DFT results

Calculations on amorphous Ti45Si30N25 (melt-quenched) with DFT (PBEsol) (remark: a learned potential made the glass) yield a minimum N–N nearest-neighbour separation of 2.40 Å, a d_min(N–Si) of 1.73 Å, a d_min(N–Ti) of 1.86 Å, a minimum Si–Si nearest-neighbour separation of 2.29 Å, a d_min(Si–Ti) of 2.36 Å and a minimum Ti–Ti nearest-neighbour separation of 2.59 Å.
Calculations on one sulfur atom incorporated substitutionally on the silicon sublattice of TiSi₂ (C54 phase) 2.8 Å below the Si/Ti-terminated (131) surface (indexed with a < b < c) with RPBE on rescaled rev-vdW-DF2 geometries (remark: the same calculation in rev-vdW-DF2 missed its lab check on pure metals) yield a formation energy of substitutional S on the Si site relative to H₂S(g) − H₂(g) and Si(s) of 0.34 eV and an energy change on moving the impurity to this site from an equivalent site 4.6 Å below the surface of 0.04 eV.
Calculations on C on Si's site next to Zr on Si's site in alpha-quartz SiO2 (P3221) (charge +1, spin 1/2, about C1 symmetry, nucleus: Si with 4 O at 1.60 to 1.63 Å, 3.4 Å from the atom with the most spin) with r²SCAN on HSE06 geometries yield an integrated spin magnetization in the atom's Voronoi volume of 0.000 electrons.
With DD-PBE0 on HSE06 geometries, we obtain for the Na–Na complex (NaMg–NaMg) in magnesia (MgO) (charge 0, spin 1, about D2h symmetry, nucleus: Mg with 6 O at 2.07 to 2.20 Å, 4.5 Å from the atom with the most spin, mean of 4 alike) (remark: HSE06, which gave the structure, may spread the hole too far) a ²⁵Mg quadrupolar coupling constant C_Q of 3.43 MHz and an integrated spin magnetization in the atom's Voronoi volume of 0.001 electrons.
With rev-vdW-DF2, we obtain for the band of the wag of CH2 bonded to C and Zn (mixed with the rock of CH3 bonded to C; one mode per cell) at the reacting site before the step O-H* + O-ZnEt* → (O)2Zn* + C2H6 (earlier: ZnEt2 binds at O-H and loses Et as C2H6) on amorphous InGaZnO₄ with 6.9 OH/nm² (cell area 1.2 nm²) (remark: not checked against measurements; one small patch, and a learned potential made the glass) an infrared intensity I_⊥ (per cell, field perpendicular to the surface plane) of 23 km/mol.
With ωB97M-V/SMD//B3LYP-D4, we obtain for aqueous F⁻/NH₄⁺ cleavage of the Ge–Ge bond in Ge(GeH₃)₂(OH)–GeH₃, a cluster model for germanium (extra explicit H2O: 3, etchant: 1 mol/L, preassociated, pathway: direct, no adduct) (remark: this method missed its lab check; no saddle was found, so a constrained structure stands in for it) a free energy ΔG at 25 °C of the first activated complex, in which Ge-F forms as Ge-Ge breaks, taking the separated reactants as zero of 112.6 kJ/mol.
With B3LYP-D4/C-PCM, we obtain for the second intermediate in the aqueous oxidation of the Ge-Ge bond of GeH(OH)2-GeH3 (a cluster model of germanium) by H2SO5 (3 further explicit waters, etchant at 1 mol/L, its parts already together, multistep oxidation; at this point: adduct) a r(Ge–Ge_leaving) of 2.442 Å.
With r²SCAN+rVV10//rev-vdW-DF2, we obtain for the reaction (Cp)* → CHCHCHCHCH* on Pt(111) (remark: the same calculation in rev-vdW-DF2 missed its lab check) a transition-state energy relative to the adsorbed reactant of 1.44 eV.
With hybrid DFT (HSE06), we obtain for In on Hf's site in HfO2 (Pca21) (charge -2, spin 1/2, about C1 symmetry, nucleus: O with 3 Hf at 2.05 to 2.14 Å, 2.55 Å from the atom with the most spin) (remark: this charge is never the stable one; the electron may be partly the host's own) a smallest-magnitude principal value of the ¹⁷O hyperfine tensor of -63.2 MHz, a ¹⁷O A-tensor eigenvalue of intermediate magnitude of -63.4 MHz, an oxygen-17 hyperfine interaction tensor eigenvalue farthest from zero of -75.0 MHz and a core contribution to the ¹⁷O Fermi contact term of 1.78 MHz.
With DFT (r2SCAN), we obtain for an O atom (bonded to 2 In and 2 Ga; 3.44 Å from the defect) at an O vacancy (charge 0; the missing O was bonded to 2 In and 2 Ga; nearest metals In at 1.7 Å, Ga at 1.7 Å, In at 2.1 Å, Ga at 2.9 Å and Ga at 3.6 Å) in amorphous In-Ga oxide (In:Ga = 2:1) (remark: not checked against measurements; a learned potential made the glass; includes a lasting rearrangement of the glass; with the core hole its sign may differ) an O 1s XPS binding energy shift (initial-state approximation) referenced to the mean of all O sites in the defect-free film of 0.27 eV and an O 1s binding energy shift in the initial-state approximation, relative to the same atom without the defect of 0.05 eV.
With r²SCAN+rVV10//rev-vdW-DF2, we obtain for the elementary step Hf(NH₃)F* → HfF* + NH₃* on HfN(100) with mixed Hf/N termination (remark: this method puts whole depositions too far uphill) a reaction energy relative to isolated adsorbed species, without coadsorbate interactions of 0.02 eV.
Calculations on CH3C(CH)N adsorbed on Al/Cu-terminated θ-CuAl2(101) with r²SCAN+rVV10//rev-vdW-DF2 (remark: the same calculation in rev-vdW-DF2 missed its lab check; the surface itself rearranges) yield an E_form (ref. CH₄(g), NH₃(g), H₂(g)) of 2.95 eV.
With harmonic transition-state theory on optB88-vdW//rev-vdW-DF2, we obtain for the bimolecular surface reaction of WO₂Cl₂ and AlH₂ adsorbates to AlH₂Cl and WO₂Cl adsorbates on the (110) face of tungsten (remark: the same calculation in rev-vdW-DF2 missed its lab check on barriers; an earlier saddle may be higher) a 300 °C reverse rate constant per site at unit coverages, log10(k/s⁻¹) of 4.4.
With ωB97M-V/SMD//B3LYP-D4, we obtain for the 1st TS of Al-O scission in Al₂O₃ wet etching (etchant HF, water solvent, cluster model Al(OH)F(H₂O)-OAl(OH)₂(H₂O)) (3 further explicit waters, etchant at 1 mol/L, a path on which the metal first binds the new group; at this point: Al-F forms) a Wiberg bond order between the central Al and the leaving O of 0.45, an IAO-derived charge of the aluminum center of 1.56 e, an IAO partial charge of the leaving oxygen atom of -0.89 e and a WBI(Al–F, forming) of 0.10.
With DFT (r2SCAN), we obtain for a Zn atom (bonded to 4 O; 3.70 Å from the defect) at an O vacancy (charge 0; the missing O was bonded to 1 In and 3 Zn; nearest metals Zn at 1.8 Å, Zn at 1.9 Å, In at 2.2 Å, Zn at 2.8 Å and Zn at 3.4 Å) in amorphous In-Zn oxide (In:Zn = 1:3) (remark: not checked against measurements; a learned potential made the glass; with the core hole its sign may differ) a Zn 1s XPS binding energy shift (initial-state approximation) referenced to the mean of all Zn sites in the defect-free film of 0.25 eV and a Zn 1s binding energy shift in the initial-state approximation, relative to the same atom without the defect of 0.11 eV.
With DFT (r2SCAN), we obtain for a C atom occupying an Al lattice site (CAl) in alpha-aluminum oxide (R3̄c) (M_tot = 1 μ_B at q = -2, M_tot = 2 μ_B at q = -3) (remark: one charge is never the lowest (negative U); the spin is unsure; such energies were too low in their lab check) a vertical transition energy for radiative electron capture, initial charge state -2 of 0.22 eV, an E_opt (vertical), electron photoionization to the conduction band from charge -3 of 3.42 eV, a vertical emission energy for radiative hole capture at charge state -3 of 3.73 eV and a vertical photoionization energy for hole emission from charge state -2 of 6.93 eV.
Calculations on the gas-phase dissociation AsH(NEt2)2⁻ → As(NEt2)2 + H⁻ with ωB97M-V//ωB97X-D3(BJ) (remark: not checked against measurements; the ion is at best metastable) yield an energy change on dissociation at 0 K of 1.49 eV.
With HSE06 (partly with r²SCAN force constants) + T-matrix and Boltzmann transport, we obtain for a Ba atom occupying a Zn lattice site (BaZn) in zinc(II) oxide (ZnO) (electrically neutral, 1x10^20 defects/cc) (remark: the same calculation in r2SCAN missed its lab check) a mean defect scattering rate of 1.5 THz phonons of 130 ns⁻¹, a mean defect scattering rate of 2 THz phonons of 130 ns⁻¹, a mean defect scattering rate of 3 THz phonons of 56 ns⁻¹ and a mean defect scattering rate of 4 THz phonons of 52 ns⁻¹.
Calculations on a Mo atom occupying a Si lattice site (MoSi) in zircon-type ZrSiO₄ with DD-RSH-CAM (remark: less sure for a partly filled d or f shell) yield a (2+/+) defect level above the top of the valence band of 3.62 eV, a (2+/+) defect level below the bottom of the conduction band of 4.38 eV, a (+/0) defect level above the top of the valence band of 4.34 eV, a (+/0) defect level below the bottom of the conduction band of 3.66 eV, a (0/−) defect level above the top of the valence band of 5.83 eV and a (0/−) defect level below the bottom of the conduction band of 2.17 eV.
With HSE06 + one-dimensional multiphonon theory, we obtain for P on S's site in zinc-blende ZnS (F-43m) (net spin 1 μB at charge 0 and 0 μB at charge -1) (remark: from an extrapolated curve; other routes probably dominate; such values missed their lab check badly, and real capture can be far faster) a hole trapping cross-section at 300 K, direct multiphonon mechanism, trap charge -1 before capture of 2.6e-15 cm², a hole trapping cross-section at 150 K, direct multiphonon mechanism, trap charge -1 before capture of 9.5e-16 cm², a hole trapping cross-section at 450 K, direct multiphonon mechanism, trap charge -1 before capture of 5.9e-15 cm², a direct multiphonon hole capture coefficient at 300 K for the defect in charge state -1 of 2.9e-08 cm³/s and an E_a(σ_p) near 300 K, q = -1 before capture of 0.05 eV.
Calculations on Li at an interstitial site (Liᵢ) in gallium antimonide (GaSb) with HSE06 + a hydrogenic model with r²SCAN's band mass (remark: an unsure finite-size correction; a lower state may be missing; spin-orbit coupling matters here, and is left out; this method missed its lab check) yield a (+/0) defect level above the top of the valence band of 0.88 eV and a (+/0) defect level below the bottom of the conduction band of 0.00 eV.
Calculations on the aqueous conversion of [WO(C7H4O3)(OH)2(H2O)] (distorted octahedral, singlet, ligand bound by 1 carboxyl O and 1 phenolic O) to [WO2(C7H5O3)(OH)(H2O)] (octahedral, singlet, ligand bound by 1 carboxyl O and 1 phenolic O, protonated at carboxyl O) (balanced by liquid water; ligand, in any protonation state: salicylate) with PBE0-D3(BJ)/SMD//B3LYP-D4 with no outer waters (remark: not checked against measurements) yield a standard Gibbs free energy change at 25 °C of -6.6 kJ/mol.
With optB88-vdW//rev-vdW-DF2, we obtain for the reaction 1.362 W(s) + CH3OH(g) → 0.02128 W17O47(s) + WC(s) + 2 H2(g) (remark: not checked against measurements) a reaction energy (electronic) of -1.41 eV, a Gibbs free energy of reaction at 200 °C and 1 bar partial pressure of each gas of -2.11 eV, a Gibbs free energy of reaction at 300 °C and 1 bar partial pressure of each gas of -2.16 eV and a Gibbs free energy of reaction at 400 °C and 1 bar partial pressure of each gas of -2.23 eV.
With DFT (r2SCAN), we obtain for Al on Si's site next to interstitial F in 4H-SiC (P63mc) (on the hexagonal site of Si, net spin 0 μB at charge 0 and 1 μB at charge -1, in a metastable form at charge 0) (remark: a lower electronic state was found; one charge is never the lowest (negative U); the carrier changes its orbital on the way; one vibration describes it poorly; from an extrapolated curve; such barriers missed their lab check, and real ones can be far lower) a ΔE_b for electron capture, q = 0 (classical, from potential energy curves along the configuration coordinate) of 0.97 eV.